DFT results

Rh3BSn (P4/mbm), (100) surface, 11.4 Å film by HSE06 hybrid DFT → DOS within ~0.2 eV of EF 0.224 states/eV per atom
α-cristobalite silica (P41212, tetragonal) by HSE06 hybrid DFT → calculated E_gap 7.42 eV [lab value: SiO2 (α-quartz, P3121): band gap = 8.9 eV]
orthorhombic barium tungsten oxide Ba2WO5 (Pnma, orthorhombic), Sn on the W site, 1 in every 4 substituted by HSE06 hybrid DFT (remark: doubtful: it includes the strain energy of another functional's geometry) → substitutional energy 8.08 eV
tetragonal intermetallic Ti2Au (I4/mmm, tetragonal), neutral missing Ti atom, 27-atom cell, Ti-rich growth conditions by HSE06 hybrid DFT (remark: doubtful: it includes the strain energy of another functional's geometry) → formation energy E_f 3.37 eV
SnTe2 (R-3m) by rev-vdW-DF2 → calculated E_gap 0.00 eV
cubic intermetallic NbFe2In (Fm-3m, cubic), neutral In on the Fe site, 32-atom cell, chemical potentials of the pure elements by DFT-LDA (remark: doubtful: it includes the strain energy of another functional's geometry) → formation energy E_f 2.23 eV
tetragonal cadmium mercury telluride CdHg4Te5 (I-4m2, tetragonal) by GGA-PBEsol → average volume per atom 34.7 Å³/atom
orthorhombic HgMg3Se2Te2 (Amm2, orthorhombic) by B1WC → average volume per atom 29.7 Å³/atom
orthorhombic intermetallic Ca2Au3Ga4Al (C222, orthorhombic), Ge on the Ga site (site 2 of 3), 1 in every 12 substituted by HSE06 hybrid DFT → substitutional energy 0.38 eV
Sc5Si3 (P63/mcm), Bi substituting for Sc (8-fold site), 5% Bi by AM05 → DOS within ~0.4 eV of EF 0.703 states/eV per atom
rhombohedral Ca3N2 (calcium nitride) (R-3c, rhombohedral), (10-10) surface plane, 3.5 Å thick film by MACE-MPA-0+D3(BJ) (machine-learned potential) → γ_surf 0.89 J m-2
rhombohedral intermetallic BaMg2Ag4Zn(11-20) surface (R-3m, rhombohedral), 11.5 Å thick film by BEEF-vdW (remark: doubtful: it includes the strain energy of another functional's geometry) → γ_surf 0.62 J m-2
tetragonal intermetallic MgRh4Zn2In (P4/mmm, tetragonal), Cd on the Mg site, 1 in every 4 substituted by r2SCAN meta-GGA → a 4.351 Å, lattice constant c 6.144 Å, avg. dopant–NN distance (8 neighbors) 2.681 Å, relative change in volume per atom 0.780 %
InP (indium phosphide), Ir on the In site, 1 in every 16 substituted by GGA-PBEsol (remark: doubtful: the moment doesn't fit the electron count, so bands are partly filled on this k-mesh) → total spin magnetic moment of the cell 0.667 μB, maximum atom-resolved spin moment 0.159 μB
Ba3PtO4 (I4/mmm), neutral Ba vacancy (4-fold site), 32-atom cell, from the pure elements by MACE-MPA-0 (machine-learned potential) → formation energy E_f 1.77 eV
tetragonal Li2S4SiZn (I-4, tetragonal) by HSE06 hybrid DFT → calculated E_gap 4.48 eV [lab value: Li2S4SiZn (orthorhombic): band gap = 3.9 eV]
TaNbC2 (P-6m2), Mn substituting for Nb, 1 in 8 by r2SCAN+rVV10 → DOS within ~0.4 eV of EF 0.349 states/eV per atom, spin polarization near the Fermi level 1.67 %, total spin magnetic moment of the cell 4.428 μB, maximum atom-resolved spin moment 3.499 μB
Zr3Ta5C8 (Cm), neutral O interstitial, 48-atom cell, from the pure elements by rMS-RPBEl (remark: doubtful: it includes the strain energy of another functional's geometry) → formation energy E_f 1.68 eV
monoclinic AsMg2P3Si2 (C2, monoclinic), Sb on the As site, 1 in every 8 substituted by GGA-PBEsol → calculated maximum bandgap in the neighbourhood of the Fermi energy 1.052 eV, calculated HOMO-LUMO gap 1.052 eV
monoclinic InSSb (Cm, monoclinic), atomically thin sheet, layer count 1 by SevenNet-l3i5+D3(BJ) (machine-learned potential) → formation energy from the elements -0.16 eV/atom
WMo3Se3Te5 (P1), neutral Te vacancy (site 5 of 5), 24-atom cell by PBEsol+DMFT → largest screened d-shell local moment in the paramagnetic phase 0.176 μB, maximum short-time (τ = 0) d-shell moment 1.833 μB
ZrAuGa (Pnma), Si substituting for Ga, 1 in 8 by BEEF-vdW (remark: doubtful: it includes the strain energy of another functional's geometry) → substitutional energy -0.22 eV
rhombohedral C3NS3Sc8 (R-3m, rhombohedral), Y on the Sc site (6-fold site), 1 in every 16 substituted by GGA-PBEsol → DOS within ~0.4 eV of EF 0.355 states/eV per atom
tetragonal Ga7N2P5 (I-4m2, tetragonal) by MACE-MPA-0 (machine-learned potential) → formation energy from the elements -0.31 eV/atom